Simulation summary

SnGeBi4Se8 in Cm was studied in LDA, where its calculated smallest direct gap equals 0.243 eV.
Experiment gives bulk Te (P3121) a band gap of 0.34 eV (300 K). Within r2SCAN, tellurium(0 1 0) surface in P2_12_12_1 (d_slab = 12.7 Å) is found to have a calculated smallest direct gap of 0.909 eV.
A thin (11-20)-oriented layer of RbScS2 (roughly 10 Å in thickness, outermost Rb sites occupied by Cs) was studied in TASK, where its calculated smallest direct gap equals 2.599 eV.
Cd2Hg2ZnS5 in Cm was studied in HSE12s, where its calculated smallest direct gap equals 1.555 eV.
BaMgAsH(11-20) surface in P3m1 (d_slab = 6.8 Å) was studied in HISS, where its calculated smallest direct gap equals 2.556 eV.
Pb4SnS2Se3 in Cm was studied in sX-LDA, where its calculated smallest direct gap equals 0.317 eV.
Within MS0, SnZnS2 in P6_3mc is found to have a calculated smallest direct gap of 1.895 eV.
LiLuSTe(11-20) surface in P3m1 (d_slab = 12.2 Å) was studied in PBEsol, where its calculated smallest direct gap equals 2.000 eV.